First-principles data

According to LDA, Ge_As (next to 4 In) in In6GaP4As3 (Cm, monoclinic) (1 out of 9) (remark: doubtful: it includes the strain energy of another functional's geometry) has a substitutional energy of 1.18 eV. At the HSE06 level, Sn_Si (site 6 of 6) in Si2CGe (Pmm2, orthorhombic) (1 out of 24) (remark: doubtful: it includes the strain energy of another functional's geometry) shows a substitutional energy of 1.45 eV. At the r2SCAN level, Nb_Hf (3-fold site) in Hf3C2Si (P63/mmc, hexagonal) (1 out of 18) shows a substitutional energy of 0.64 eV. According to r2SCAN, Sn_In in SrNi4In2 (I4/mcm, tetragonal) (1 out of 8) has a substitutional energy of -0.33 eV. According to TM, Si_Ge in wurtzite-stannite Cu2HgGeS4 (1 out of 4) (remark: doubtful: it includes the strain energy of another functional's geometry) has a substitutional energy of -0.87 eV. At the HSE06 level, Hf substituting for Fe in L12 Ni3Fe (Pm-3m) (1 in 8) (remark: doubtful: it includes the strain energy of another functional's geometry) shows a substitutional energy of -0.18 eV. At the PBEsol level, Mn_Ir in rutile IrO2 (1 out of 8) shows a substitutional energy of -2.44 eV. According to r2SCAN, vanadium replacing manganese in MgMnAu2 (P4/mmm, tetragonal) (1 out of 8) has a substitutional energy of 0.86 eV. At the PBEsol level, Sb_Ge (6-fold site) in Al6Ge5 (R-3c, rhombohedral) (1 out of 30) (remark: doubtful) shows a substitutional energy of 0.58 eV. According to HSE06, Rb_Ba in BaCd2 (Imma, orthorhombic) (1 out of 8) has a substitutional energy of 1.12 eV. According to TM, Zn_Al in WAl12 (Im-3, cubic) (1 out of 24) (remark: doubtful: it includes the strain energy of another functional's geometry) has a substitutional energy of 0.38 eV. According to PBEsol, Sc substituting for Nb in Zr3NbCu2 (P4/mmm) (1 in 4) has a substitutional energy of 0.02 eV. According to PBEsol, P_S (site 1 of 3) in Pb5SnS3Se3 (Pmm2, orthorhombic) (1 out of 12) (remark: doubtful) has a substitutional energy of 1.33 eV. At the r²SCAN+rVV10 level, Au substituting for Zn in ZnTe (P6422) (1 in 12) (remark: doubtful) shows a substitutional energy of 1.21 eV. At the r2SCAN level, As_Si (site 4 of 4) in Co5Ni3Si4 (Pm, monoclinic) (1 out of 8) shows a substitutional energy of 1.12 eV. According to HSE06, Ti_Ta in K4Ta3BiO12 (Im-3m, cubic) (1 out of 6) (remark: doubtful: it includes the strain energy of another functional's geometry) has a substitutional energy of 3.19 eV.